When the recoil ejection of HfF from the surface of fluorinated monoclinic HfO2(001) (7.6 bridging fluorine atoms per square nanometre), modified by replacement of O with 2 fluorine atoms, 0.9 per square nanometre (HfF kicked collectively along the outward normal, 3 Hf–O + 3 Hf–F bonds to the surface, Hf depth 1.70 Å below the top atom, cell area 1.06 nm², 0 K) is calculated with r²SCAN, the mean Hf-O bond length between it and the substrate before the kick is 2.19 Å, the mean Hf-F bond length between it and the substrate before the kick is 2.09 Å, the initial Hf-F bond length within the group is 1.90 Å, the total Bader charge of the group before recoil is 2.07 e, the q(Hf) of the kicked atom (Bader partitioning, before recoil) is 2.74 e and the mean partial charge from Bader analysis on the fluorine attached to it before momentum transfer is -0.73 e.